Computed values

With r²SCAN+rVV10, we obtain for In (space group Fm-3m, no. 225) an E_f of 0.00 eV/atom.

Calculations on Cd4AuAl(BF4)4F12 (space group P-1, no. 2) with r²SCAN+rVV10 yield a density ρ of 4.59 g/cc.

Calculations on the NbMoN3 (041) surface (space group Cmcm, no. 63) with DFT-r2SCAN yield an electron work function of 5.44 eV.

With r²SCAN+rVV10, we obtain for KNaNd4Co4Si4 (space group P4mm, no. 99) a density ρ of 4.95 g/cc, an E_hull (compound itself excluded from the hull) of 33 meV atom⁻¹ and a D(EF) of 0.29 per eV per atom.

With DFT-r2SCAN, we obtain for MgMn2Cr2Te5 (space group P6_3/mmc, no. 194) (remark: the magnetic order is undecided) a magnetization M of 0.00 μB per atom.

With DFT-r2SCAN, we obtain for AlZr2Ti2TaN6 (space group C2/m, no. 12) a calculated band gap of 0.00 eV.

Calculations on Cs2LiMgAsSe (space group C2/m, no. 12) with optB86b-vdW yield an E_f of -0.97 eV/atom.

Calculations on BiNb6O10(AsO4)5 (space group P-4, no. 81) with DFT-HSE06 yield a calculated band gap of 2.94 eV.